Calculated properties

- defect chalcopyrite CdAl₂Te₄: DFT (LDA) calculated minimum direct energy gap 1.724 eV
- Ca₃Al₂Te₆ in R3, no. 146, ε_biax = -3% in the (0001) plane: hybrid DFT (HSE06) calculated minimum direct energy gap 1.968 eV
- Pb5CdS5Se in P3m1, +1% uniaxial strain along [0001]: HISS+SOC calculated minimum direct energy gap 0.709 eV
- alpha-Ga2O3 in R-3c, +3% biaxial strain in the (10-10) plane: HSEsol calculated minimum direct energy gap 4.121 eV; vs observed: unstrained Ga2O3 (α (corundum), R-3c): smallest direct gap 5.3 eV